Calculated properties

At the r2SCAN level, Ta2CAs (P63/mmc) shows a permittivity at 633 nm (ε1) of 0.04 and a permittivity at 633 nm (ε2) of 22.
At the r2SCAN level, WFe₃ (Fm3̄m, cubic) shows a bulk modulus of 217 GPa.
According to r2SCAN+rVV10, Rb₄NaCe₃Te₈ (R3̄m, rhombohedral) has a formation energy of -1.43 eV/atom.
According to HSE06, TaIrSe₄ (Pmn2₁, orthorhombic) has a theoretical band gap of 0.71 eV.
According to r2SCAN+U shifted to the HSE06 gap, SrGa₂UBr₈ (P2/m, monoclinic) has a refractive index at long wavelengths of 1.93, an electronic permittivity of 3.71, a refractive index at 589 nm of 2.07, a birefringence at long wavelengths of 0.109, a birefringence at 589 nm of 0.223 and an onset of direct absorption at 1 per μm of 2.24 eV.
According to r2SCAN, ScHfCu (C2/m, monoclinic) has a volume of 18.9 Å³/atom.
At the r2SCAN level, La₆Cu₂Ag (Immm, orthorhombic) shows an electrons per atom (filled shells, La 5d) of 2.3, a band centre from the Fermi level (filled shells, La 5d) of -1.28 eV, an electrons per atom (filled shells, La 4f) of 0.1, a band centre from the Fermi level (filled shells, La 4f) of -1.14 eV, an electrons per atom (filled shells, Cu 3d) of 9.6 and a band centre from the Fermi level (filled shells, Cu 3d) of -3.36 eV.
At the r2SCAN level, ErAlTeO6 (P-31c) (remark: 4f levels left out) shows an energy above hull of 0.0 meV/atom, a density of 6.62 g/cm³ and a formation energy with spin-orbit coupling of -2.602 eV/atom.
According to r2SCAN, Y2Ir2Zn15 (R-3m) has a states at Fermi level with spin-orbit coupling of 0.29 per eV per atom and a cohesive energy with spin-orbit coupling of 2.58 eV/atom.
According to r2SCAN+rVV10, La₂GeI₂ (P3̄m1, trigonal) has a quadrupole coupling size (Ge) of 1.45 MHz, a highest NQR line (Ge) of 0.241 MHz, a field gradient Vzz (I) of 0.151 ×10²¹ V/m², a field gradient's asymmetry (I) of 0.00, a quadrupole coupling size (I) of 2.52 MHz and a highest NQR line (I) of 0.755 MHz.
According to r2SCAN, LiInSiF₆ (P312, trigonal) has a field gradient Vzz (Li) of 0.031 ×10²¹ V/m², a field gradient's asymmetry (Li) of 0.00, a quadrupole coupling size (Li) of 0.030 MHz, a highest NQR line (Li) of 0.015 MHz, a field gradient Vzz (In) of -3.53 ×10²¹ V/m² and a field gradient's asymmetry (In) of 0.00.
According to r2SCAN, CsXeF7 (P213) has an energy above hull of 0.0 meV/atom, a cohesive energy of 2.07 eV/atom, a density of 4.26 g/cm³ and a formation energy with spin-orbit coupling of -1.304 eV/atom.
At the r2SCAN level, La₄Pt₃Cu (Pmm2, orthorhombic) shows a resistivity times mean free path along worst axis of 18.9 ×10⁻¹⁶ Ω m².
At the r2SCAN level, Ba₇Ru₄O₁₅Br₂ (R3̄m, rhombohedral) shows a bulk over shear modulus of 2.21, a longitudinal sound speed of 4.22 km/s, a transverse sound speed of 2.24 km/s, a mean sound speed of 2.50 km/s, a Debye temperature of 282 K and a minimum lattice thermal conductivity of 0.69 W/(m K).
At the HSE06 level, Ga₂Se₅ (C2/m, monoclinic) shows a theoretical least direct gap of 2.24 eV and a theoretical band gap with spin-orbit coupling of 1.84 eV.
At the r2SCAN shifted to the HSE06 gap level, La₃NiGeS₇ (P1, triclinic) shows a refractive index at 589 nm (at 33° from b) of 2.56, a refractive index at 589 nm (at 20° from c) of 2.57 and a refractive index at 589 nm (at 24° from a) of 2.65.